Calculated properties

the gas-phase dissociative ionization e⁻ + Rh(EtCp)(C2H4)2 → Rh(C2H4)2⁺ + EtCp + 2 e⁻
functional: PBE0-D3(BJ)//ωB97X-D3(BJ)
remark: not checked against measurements; a ground state's spin is unsure
thermochemical threshold E_th(0 K): 10.23 eV

dissociative electron ionisation of an isolated ScOF molecule into ScF⁺, atomic oxygen and 2 outgoing electrons
functional: B2GP-PLYP-D3(BJ)//ωB97X-D3(BJ)
remark: not checked against measurements
thermochemical threshold E_th(0 K): 13.33 eV

ionizing electron collision that splits a free RuF molecule to give F + Ru⁺ + 2e
functional: PBE0-D3(BJ)//ωB97X-D3(BJ)
remark: not checked against measurements; an atom's spin-orbit lowering may be too small
thermochemical threshold E_th(0 K): 11.51 eV

gas-phase dissociative ionization e⁻ + In(C5Me5)Me → InMe⁺ + C5Me5 + 2 e⁻
functional: B2GP-PLYP-D3(BJ)//ωB97X-D3(BJ)
remark: not checked against measurements
thermochemical threshold E_th(0 K): 8.44 eV

gas-phase ion-pair formation e⁻ + SbH2(OEt) → SbH2⁻ + OEt⁺ (rearranged) + e⁻
functional: r²SCAN-D4//ωB97X-D3(BJ)
remark: not checked against measurements
thermochemical threshold E_th(0 K): 7.67 eV

gas-phase ion-pair formation e⁻ + GaMe2(NSi2H6) → GaMe(NSi2H6)⁺ + CH3⁻ + e⁻
functional: B2GP-PLYP-D3(BJ)//ωB97X-D3(BJ)
remark: not checked against measurements
thermochemical threshold E_th(0 K): 9.43 eV

gas-phase dissociative electron attachment e⁻ + V(NMe2) → V + NMe2⁻
functional: ωB97M-V//ωB97X-D3(BJ)
remark: not checked against measurements; a ground state's spin is unsure
thermochemical threshold E_th(0 K): 2.31 eV

gas-phase dissociative electron attachment e⁻ + InMe3(C2H4) → InMe2(C2H4) + CH3⁻
functional: PBE0-D3(BJ)//ωB97X-D3(BJ)
remark: not checked against measurements
thermochemical threshold E_th(0 K): 2.56 eV

dissociation of an isolated SiCl2(OH) molecule into SiCl(OH) and Cl⁻ upon capture of a free electron
functional: CCSD(T)//ωB97X-D3(BJ)
remark: not checked against measurements
thermochemical threshold E_th(0 K): -0.87 eV

dissociative electron ionisation of an isolated SnF3Br molecule into SnF3⁺, atomic bromine and 2 outgoing electrons
functional: ωB97M-V//ωB97X-D3(BJ)
remark: not checked against measurements
thermochemical threshold E_th(0 K): 13.11 eV

the gas-phase dissociative electron attachment e⁻ + Ru(MeCp)2 → Ru(MeCp)⁻ + MeCp
functional: r²SCAN-D4//ωB97X-D3(BJ)
remark: not checked against measurements; a ground state's spin is unsure
thermochemical threshold E_th(0 K): 5.15 eV

gas-phase dipolar dissociation e⁻ + InOF → InO⁺ (ion–neutral complex) + F⁻ + e⁻
functional: PBE0-D3(BJ)//ωB97X-D3(BJ)
remark: not checked against measurements
thermochemical threshold E_th(0 K): 9.48 eV

dissociation of an isolated NiFCl molecule into NiCl and F⁻ upon capture of a free electron
functional: ωB97M-V//ωB97X-D3(BJ)
remark: not checked against measurements; an electronic state is unsure
thermochemical threshold E_th(0 K): 1.28 eV

the gas-phase dissociative electron attachment e⁻ + CH2NHMe → MeN=CH2 + H⁻, parent molecule: methylaminomethyl radical
functional: B2GP-PLYP-D3(BJ)//ωB97X-D3(BJ)
remark: not checked against measurements
thermochemical threshold E_th(0 K): 0.95 eV

process SiH(NH2)(g) + e⁻ → Si(NH2)(g) + H⁺(g) + 2e⁻
functional: r²SCAN-D4//ωB97X-D3(BJ)
remark: not checked against measurements
thermochemical threshold E_th(0 K): 16.66 eV

dissociation of an isolated CHF2 molecule into CHF and F⁻ upon capture of a free electron
functional: CCSD(T)//ωB97X-D3(BJ)
remark: not checked against measurements
thermochemical threshold E_th(0 K): 1.41 eV

electron-induced heterolytic cleavage SnCl3I → SnCl3⁺ + I⁻ in the gas phase
functional: ωB97M-V//ωB97X-D3(BJ)
remark: not checked against measurements
thermochemical threshold E_th(0 K): 8.09 eV

gas-phase ion-pair formation e⁻ + GeCl2(NMe2)2 → GeCl(NMe2)2⁺ + Cl⁻ + e⁻
functional: PBE0-D3(BJ)//ωB97X-D3(BJ)
remark: not checked against measurements
thermochemical threshold E_th(0 K): 6.94 eV

gas-phase ion-pair formation e⁻ + SbH2(SMe) → SbH2⁺ + SMe⁻ + e⁻
functional: B2GP-PLYP-D3(BJ)//ωB97X-D3(BJ)
remark: not checked against measurements
thermochemical threshold E_th(0 K): 9.23 eV

gas-phase ion-pair formation e⁻ + CH2=CMeCOOMe → CH3C(CH2)CO2⁻ + CH3⁺ + e⁻, parent molecule: methyl methacrylate
functional: r²SCAN-D4//ωB97X-D3(BJ)
remark: not checked against measurements
thermochemical threshold E_th(0 K): 10.30 eV

dissociation of an isolated SnF(OH)3 molecule into Sn(OH)3 and F⁻ upon capture of a free electron
functional: r²SCAN-D4//ωB97X-D3(BJ)
remark: not checked against measurements
thermochemical threshold E_th(0 K): 1.42 eV

dissociative electron capture by CaH to give Ca + H⁻ in the gas phase
functional: PBE0-D3(BJ)//ωB97X-D3(BJ)
remark: not checked against measurements
thermochemical threshold E_th(0 K): 1.20 eV

gas-phase dissociative ionization e⁻ + Sb(vinyl)2 → Sb(vinyl)⁺ + C2H3 + 2 e⁻
functional: CCSD(T)//ωB97X-D3(BJ)
remark: not checked against measurements
thermochemical threshold E_th(0 K): 10.53 eV

gas-phase ion-pair formation e⁻ + SiMe2F2 → SiMe2F⁺ + F⁻ + e⁻
functional: ωB97M-V//ωB97X-D3(BJ)
remark: not checked against measurements
thermochemical threshold E_th(0 K): 10.32 eV

dissociative electron attachment to gas-phase PCl2(SH) producing PCl2⁻ and SH
functional: CCSD(T)//ωB97X-D3(BJ)
remark: not checked against measurements
thermochemical threshold E_th(0 K): 0.97 eV

dissociation of an isolated PtBr(CO) molecule into Pt(CO) and Br⁻ upon capture of a free electron
functional: ωB97M-V//ωB97X-D3(BJ)
remark: not checked against measurements; includes a large, rough spin-orbit shift
thermochemical threshold E_th(0 K): -0.49 eV

the gas-phase dissociative electron attachment e⁻ + GeI2 → GeI⁻ + I
functional: PBE0-D3(BJ)//ωB97X-D3(BJ)
remark: not checked against measurements
thermochemical threshold E_th(0 K): 1.22 eV

gas-phase electron-impact dissociative ionization Rh(CO) + e⁻ → CO⁺ + Rh + 2e⁻
functional: r²SCAN-D4//ωB97X-D3(BJ)
remark: not checked against measurements; a ground state's spin is unsure; an atom's spin-orbit lowering may be too small
thermochemical threshold E_th(0 K): 16.25 eV

electron-induced ion-pair dissociation of gaseous CuCl(NH3) into NH3⁺ and CuCl⁻
functional: ωB97M-V//ωB97X-D3(BJ)
remark: not checked against measurements
thermochemical threshold E_th(0 K): 10.57 eV

gas-phase dissociative ionization e⁻ + Sn(allyl)Me3 → SnMe3⁺ + allyl + 2 e⁻
functional: r²SCAN-D4//ωB97X-D3(BJ)
remark: not checked against measurements
thermochemical threshold E_th(0 K): 8.41 eV

the gas-phase dissociative electron attachment e⁻ + BH2(CF3) → BH2⁻ + CF3
functional: CCSD(T)//ωB97X-D3(BJ)
remark: not checked against measurements; a ground state's spin is unsure
thermochemical threshold E_th(0 K): 4.16 eV

fragmentation of gaseous TaO(OH)2 into TaO(OH) and OH⁻ upon electron capture
functional: CCSD(T)//ωB97X-D3(BJ)
remark: not checked against measurements
thermochemical threshold E_th(0 K): 3.69 eV